Relaxed structures from a DFT study of SiN(CH3)2 adsorbed on Co/Si-terminated CoSi2(110)

They can include metastable forms and reference structures, such as a clean host or a free molecule. Learned potentials proposed many of the starting structures, and made any amorphous part.

A slab (C2Co30H6NSi61), relaxed in rev-vdW-DF2 with the first 54 atoms held:
100
Lattice="11.3475 0 0 -3.7825 10.6985 0 0 0 25" pbc="T T F"
Co 0 0 6
Si 6.935 0.446 6
Si 9.456 1.337 6
Co 5.043 1.783 6
Si 0.63 2.229 6
Si 3.152 3.12 6
Co -1.261 3.566 6
Si 5.674 4.012 6
Si 8.195 4.904 6
Co 3.783 5.349 6
Si -0.63 5.795 6
Si 1.891 6.687 6
Co -2.522 7.132 6
Si 4.413 7.578 6
Si 6.935 8.47 6
Co 2.522 8.915 6
Si -1.891 9.361 6
Si 0.63 10.253 6
Si 1.261 0.446 7.891
Co 8.195 0.892 7.891
Si 3.783 1.337 7.891
Si 6.304 2.229 7.891
Co 1.891 2.675 7.891
Si 8.826 3.12 7.891
Si 0 4.012 7.891
Co 6.935 4.458 7.891
Si 2.522 4.904 7.891
Si 5.043 5.795 7.891
Co 0.63 6.241 7.891
Si 7.565 6.687 7.891
Si -1.261 7.578 7.891
Co 5.674 8.024 7.891
Si 1.261 8.47 7.891
Si 3.782 9.361 7.891
Co -0.63 9.807 7.891
Si 6.304 10.253 7.891
Co 0 0 9.783
Si 6.935 0.446 9.783
Si 9.456 1.337 9.783
Co 5.043 1.783 9.783
Si 0.63 2.229 9.783
Si 3.152 3.12 9.783
Co -1.261 3.566 9.783
Si 5.674 4.012 9.783
Si 8.195 4.904 9.783
Co 3.783 5.349 9.783
Si -0.63 5.795 9.783
Si 1.891 6.687 9.783
Co -2.522 7.132 9.783
Si 4.413 7.578 9.783
Si 6.935 8.47 9.783
Co 2.522 8.915 9.783
Si -1.891 9.361 9.783
Si 0.63 10.253 9.783
Co 8.185 0.925 11.608
Co 6.935 4.457 11.634
Co 5.684 7.99 11.608
Si 3.828 9.38 11.614
Si 6.259 10.234 11.613
Si 1.187 0.403 11.736
Si 3.792 1.345 11.692
Si 6.28 2.251 11.667
Co 1.843 2.625 11.709
Si 8.836 3.151 11.669
Si -0.005 4.037 11.691
Si 2.527 4.878 11.691
Si 5.034 5.764 11.669
Co 0.679 6.29 11.709
Si 7.59 6.664 11.667
Si -1.27 7.57 11.691
Si 1.335 8.512 11.736
Co -0.63 9.807 11.801
Si 0.474 2.11 13.502
Si 3.187 3.119 13.497
Si -0.664 5.797 13.497
Si 2.048 6.804 13.502
Si -2.121 9.331 13.482
Si 0.86 10.282 13.483
Si 7.005 0.633 13.598
Si 9.307 1.442 13.591
Co 5.059 1.821 13.568
Co 10.073 3.594 13.559
Si 5.729 4.038 13.561
Si 8.141 4.877 13.561
Co 3.797 5.321 13.559
Co 8.811 7.094 13.568
Si 4.562 7.473 13.59
Si 6.864 8.281 13.598
Co 2.875 9.047 13.634
Co 7.212 10.565 13.634
Si 5.044 9.806 14.692
N 5.047 9.801 16.409
H 3.062 9.111 16.529
H 7.033 10.487 16.526
C 3.889 9.404 17.193
C 6.205 10.198 17.191
H 9.751 0.362 17.84
H 4.128 8.544 17.844
H 6.553 9.367 17.832
H 3.54 10.236 17.832

A slab (C2Co30H6NSi61), relaxed in rev-vdW-DF2 with the first 54 atoms held:
100
Lattice="11.3475 0 0 -3.7825 10.6985 0 0 0 25" pbc="T T F"
Co 0 0 6
Si 6.935 0.446 6
Si 9.456 1.337 6
Co 5.043 1.783 6
Si 0.63 2.229 6
Si 3.152 3.12 6
Co -1.261 3.566 6
Si 5.674 4.012 6
Si 8.195 4.904 6
Co 3.783 5.349 6
Si -0.63 5.795 6
Si 1.891 6.687 6
Co -2.522 7.132 6
Si 4.413 7.578 6
Si 6.935 8.47 6
Co 2.522 8.915 6
Si -1.891 9.361 6
Si 0.63 10.253 6
Si 1.261 0.446 7.891
Co 8.195 0.892 7.891
Si 3.783 1.337 7.891
Si 6.304 2.229 7.891
Co 1.891 2.675 7.891
Si 8.826 3.12 7.891
Si 0 4.012 7.891
Co 6.935 4.458 7.891
Si 2.522 4.904 7.891
Si 5.043 5.795 7.891
Co 0.63 6.241 7.891
Si 7.565 6.687 7.891
Si -1.261 7.578 7.891
Co 5.674 8.024 7.891
Si 1.261 8.47 7.891
Si 3.782 9.361 7.891
Co -0.63 9.807 7.891
Si 6.304 10.253 7.891
Co 0 0 9.783
Si 6.935 0.446 9.783
Si 9.456 1.337 9.783
Co 5.043 1.783 9.783
Si 0.63 2.229 9.783
Si 3.152 3.12 9.783
Co -1.261 3.566 9.783
Si 5.674 4.012 9.783
Si 8.195 4.904 9.783
Co 3.783 5.349 9.783
Si -0.63 5.795 9.783
Si 1.891 6.687 9.783
Co -2.522 7.132 9.783
Si 4.413 7.578 9.783
Si 6.935 8.47 9.783
Co 2.522 8.915 9.783
Si -1.891 9.361 9.783
Si 0.63 10.253 9.783
Co 8.186 0.925 11.611
Co 6.935 4.458 11.639
Co 5.684 7.99 11.611
Si 3.825 9.378 11.625
Si 6.262 10.236 11.625
Si 1.193 0.408 11.734
Si 3.794 1.343 11.693
Si 6.281 2.251 11.664
Co 1.852 2.632 11.706
Si 8.834 3.151 11.666
Si -0.006 4.03 11.692
Si 2.528 4.885 11.692
Si 5.035 5.765 11.665
Co 0.67 6.284 11.706
Si 7.588 6.665 11.664
Si -1.273 7.572 11.693
Si 1.329 8.508 11.734
Co -0.63 9.807 11.781
Si 0.492 2.126 13.507
Si 3.194 3.124 13.493
Si -0.672 5.791 13.493
Si 2.03 6.79 13.507
Si -2.09 9.332 13.488
Si 0.829 10.281 13.488
Si 7.004 0.606 13.581
Si 9.322 1.412 13.578
Co 5.065 1.817 13.57
Co 10.067 3.581 13.562
Si 5.722 4.037 13.558
Si 8.147 4.878 13.558
Co 3.802 5.334 13.562
Co 8.805 7.098 13.57
Si 4.547 7.503 13.578
Si 6.866 8.309 13.581
Co 2.82 9.031 13.621
Co 7.267 10.583 13.62
Si 5.044 9.807 14.705
N 5.047 9.806 16.427
H 8.536 1.193 16.57
H 5.34 7.72 16.568
C 8.657 0.315 17.22
C 5.232 8.599 17.219
H 6.138 8.676 17.848
H 7.761 0.237 17.864
H 9.533 0.485 17.872
H 4.366 8.431 17.884

A slab (C2Co30H6NSi61), relaxed in rev-vdW-DF2 with the first 54 atoms held:
100
Lattice="11.3475 0 0 -3.7825 10.6985 0 0 0 25" pbc="T T F"
Co 0 0 6
Si 6.935 0.446 6
Si 9.456 1.337 6
Co 5.043 1.783 6
Si 0.63 2.229 6
Si 3.152 3.12 6
Co -1.261 3.566 6
Si 5.674 4.012 6
Si 8.195 4.904 6
Co 3.783 5.349 6
Si -0.63 5.795 6
Si 1.891 6.687 6
Co -2.522 7.132 6
Si 4.413 7.578 6
Si 6.935 8.47 6
Co 2.522 8.915 6
Si -1.891 9.361 6
Si 0.63 10.253 6
Si 1.261 0.446 7.891
Co 8.195 0.892 7.891
Si 3.783 1.337 7.891
Si 6.304 2.229 7.891
Co 1.891 2.675 7.891
Si 8.826 3.12 7.891
Si 0 4.012 7.891
Co 6.935 4.458 7.891
Si 2.522 4.904 7.891
Si 5.043 5.795 7.891
Co 0.63 6.241 7.891
Si 7.565 6.687 7.891
Si -1.261 7.578 7.891
Co 5.674 8.024 7.891
Si 1.261 8.47 7.891
Si 3.782 9.361 7.891
Co -0.63 9.807 7.891
Si 6.304 10.253 7.891
Co 0 0 9.783
Si 6.935 0.446 9.783
Si 9.456 1.337 9.783
Co 5.043 1.783 9.783
Si 0.63 2.229 9.783
Si 3.152 3.12 9.783
Co -1.261 3.566 9.783
Si 5.674 4.012 9.783
Si 8.195 4.904 9.783
Co 3.783 5.349 9.783
Si -0.63 5.795 9.783
Si 1.891 6.687 9.783
Co -2.522 7.132 9.783
Si 4.413 7.578 9.783
Si 6.935 8.47 9.783
Co 2.522 8.915 9.783
Si -1.891 9.361 9.783
Si 0.63 10.253 9.783
Co 8.206 0.858 11.611
Si 6.346 2.246 11.625
Si 8.784 3.103 11.626
Co 6.924 4.492 11.611
Co 5.674 8.024 11.639
Si 1.248 0.44 11.693
Si 3.85 1.375 11.734
Si -0.068 3.974 11.734
Si 2.534 4.909 11.693
Si 5.02 5.817 11.664
Co 0.591 6.198 11.705
Si 7.573 6.717 11.666
Si -1.267 7.596 11.692
Si 1.267 8.451 11.692
Si 3.774 9.331 11.666
Co -0.592 9.849 11.705
Si 6.327 10.231 11.664
Co 1.891 2.675 11.781
Si 0.431 2.2 13.489
Si 3.35 3.149 13.488
Si -0.768 5.693 13.507
Si 1.933 6.689 13.493
Si -1.933 9.359 13.494
Si 0.767 10.354 13.507
Si 7.067 0.368 13.575
Si 9.384 1.18 13.583
Co 5.34 1.895 13.62
Co 9.789 3.453 13.621
Si 5.745 4.168 13.582
Si 8.062 4.982 13.576
Co 3.806 5.382 13.571
Co 8.806 7.149 13.562
Si 4.462 7.602 13.558
Si 6.886 8.445 13.558
Co 2.541 8.898 13.561
Co 7.541 10.665 13.571
Si 7.564 2.674 14.705
N 7.56 2.673 16.426
H 8.174 0.658 16.567
H 6.945 4.687 16.568
C 7.909 1.503 17.218
C 7.193 3.837 17.218
H 7.061 1.194 17.857
H 8.772 1.717 17.875
H 6.314 3.62 17.853
H 8.026 4.14 17.879

A slab (C2Co30H6NSi61), relaxed in rev-vdW-DF2 with the first 54 atoms held:
100
Lattice="11.3475 0 0 -3.7825 10.6985 0 0 0 25" pbc="T T F"
Co 0 0 6
Si 6.935 0.446 6
Si 9.456 1.337 6
Co 5.043 1.783 6
Si 0.63 2.229 6
Si 3.152 3.12 6
Co -1.261 3.566 6
Si 5.674 4.012 6
Si 8.195 4.904 6
Co 3.783 5.349 6
Si -0.63 5.795 6
Si 1.891 6.687 6
Co -2.522 7.132 6
Si 4.413 7.578 6
Si 6.935 8.47 6
Co 2.522 8.915 6
Si -1.891 9.361 6
Si 0.63 10.253 6
Si 1.261 0.446 7.891
Co 8.195 0.892 7.891
Si 3.783 1.337 7.891
Si 6.304 2.229 7.891
Co 1.891 2.675 7.891
Si 8.826 3.12 7.891
Si 0 4.012 7.891
Co 6.935 4.458 7.891
Si 2.522 4.904 7.891
Si 5.043 5.795 7.891
Co 0.63 6.241 7.891
Si 7.565 6.687 7.891
Si -1.261 7.578 7.891
Co 5.674 8.024 7.891
Si 1.261 8.47 7.891
Si 3.782 9.361 7.891
Co -0.63 9.807 7.891
Si 6.304 10.253 7.891
Co 0 0 9.783
Si 6.935 0.446 9.783
Si 9.456 1.337 9.783
Co 5.043 1.783 9.783
Si 0.63 2.229 9.783
Si 3.152 3.12 9.783
Co -1.261 3.566 9.783
Si 5.674 4.012 9.783
Si 8.195 4.904 9.783
Co 3.783 5.349 9.783
Si -0.63 5.795 9.783
Si 1.891 6.687 9.783
Co -2.522 7.132 9.783
Si 4.413 7.578 9.783
Si 6.935 8.47 9.783
Co 2.522 8.915 9.783
Si -1.891 9.361 9.783
Si 0.63 10.253 9.783
Co 8.197 0.908 11.646
Co 1.883 2.68 11.649
Co 6.927 4.451 11.61
Co 0.638 6.248 11.61
Co 5.682 8.019 11.648
Co -0.632 9.79 11.647
Si 1.256 0.44 11.691
Si 3.778 1.33 11.696
Si 6.276 2.225 11.705
Si 8.846 3.135 11.711
Si -0.023 4.016 11.709
Si 2.533 4.913 11.695
Si 5.032 5.785 11.695
Si 7.587 6.682 11.709
Si -1.281 7.563 11.711
Si 1.29 8.473 11.705
Si 3.787 9.369 11.696
Si 6.309 10.258 11.691
Si 6.953 0.466 13.537
Si 9.464 1.381 13.538
Si 0.587 2.259 13.532
Si 3.128 3.111 13.538
Si 4.439 7.588 13.539
Si 6.976 8.439 13.533
Si -1.9 9.317 13.538
Si 0.614 10.232 13.536
Co 0 0 13.551
Co 5.018 1.763 13.574
Co -1.287 3.646 13.649
Si 5.658 4 13.582
Si 7.944 4.811 13.556
Co 3.783 5.35 13.558
Si -0.38 5.887 13.555
Si 1.906 6.699 13.582
Co 8.851 7.052 13.649
Co 2.547 8.935 13.574
Si -1.891 5.349 15.176
N -1.884 5.35 16.876
H 10.128 3.355 16.991
H -2.548 7.345 16.994
C 9.86 4.186 17.658
C -2.264 6.519 17.659
H 9.034 3.857 18.313
H -0.614 4.421 18.291
H 8.226 6.287 18.315
H -1.423 6.853 18.293

A slab (C2Co30H6NSi61), relaxed in rev-vdW-DF2 with the first 54 atoms held:
100
Lattice="11.3475 0 0 -3.7825 10.6985 0 0 0 25" pbc="T T F"
Co 0 0 6
Si 6.935 0.446 6
Si 9.456 1.337 6
Co 5.043 1.783 6
Si 0.63 2.229 6
Si 3.152 3.12 6
Co -1.261 3.566 6
Si 5.674 4.012 6
Si 8.195 4.904 6
Co 3.783 5.349 6
Si -0.63 5.795 6
Si 1.891 6.687 6
Co -2.522 7.132 6
Si 4.413 7.578 6
Si 6.935 8.47 6
Co 2.522 8.915 6
Si -1.891 9.361 6
Si 0.63 10.253 6
Si 1.261 0.446 7.891
Co 8.195 0.892 7.891
Si 3.783 1.337 7.891
Si 6.304 2.229 7.891
Co 1.891 2.675 7.891
Si 8.826 3.12 7.891
Si 0 4.012 7.891
Co 6.935 4.458 7.891
Si 2.522 4.904 7.891
Si 5.043 5.795 7.891
Co 0.63 6.241 7.891
Si 7.565 6.687 7.891
Si -1.261 7.578 7.891
Co 5.674 8.024 7.891
Si 1.261 8.47 7.891
Si 3.782 9.361 7.891
Co -0.63 9.807 7.891
Si 6.304 10.253 7.891
Co 0 0 9.783
Si 6.935 0.446 9.783
Si 9.456 1.337 9.783
Co 5.043 1.783 9.783
Si 0.63 2.229 9.783
Si 3.152 3.12 9.783
Co -1.261 3.566 9.783
Si 5.674 4.012 9.783
Si 8.195 4.904 9.783
Co 3.783 5.349 9.783
Si -0.63 5.795 9.783
Si 1.891 6.687 9.783
Co -2.522 7.132 9.783
Si 4.413 7.578 9.783
Si 6.935 8.47 9.783
Co 2.522 8.915 9.783
Si -1.891 9.361 9.783
Si 0.63 10.253 9.783
Co 8.179 0.902 11.609
Co 6.933 4.441 11.613
Co 5.676 8.022 11.621
Si 1.233 0.44 11.694
Si 3.838 1.354 11.738
Co 1.909 2.664 11.68
Si 8.836 3.118 11.704
Si -0.009 4.001 11.687
Si 2.527 4.911 11.671
Si 5.043 5.788 11.685
Co 0.624 6.241 11.677
Si 7.568 6.676 11.693
Si -1.279 7.58 11.686
Si 1.268 8.468 11.671
Si 3.775 9.365 11.687
Co -0.627 9.823 11.683
Si 6.288 10.259 11.687
Si 6.267 2.217 11.752
Si 0.586 2.213 13.497
Co 3.795 5.327 13.547
Si -0.687 5.774 13.496
Si 1.958 6.706 13.513
Si 4.418 7.581 13.53
Co 2.514 8.939 13.55
Si -1.951 9.348 13.493
Si 7.011 0.466 13.556
Si 9.373 1.302 13.588
Si 3.102 3.137 13.577
Co 10.077 3.551 13.576
Si 5.745 4.048 13.552
Si 8.136 4.88 13.565
Co 8.805 7.129 13.571
Si 6.867 8.447 13.562
Si 0.602 10.207 13.579
Co 7.515 10.688 13.558
Co 5.107 1.807 13.753
Si 3.261 1.156 15.077
N 4.819 1.71 15.869
H 4.178 3.726 16.116
H 1.799 10.438 16.129
C 5.611 0.72 16.625
C 4.814 2.984 16.616
H 6.659 1.052 16.686
H 5.84 3.383 16.673
H 5.209 0.616 17.647
H 4.438 2.82 17.64
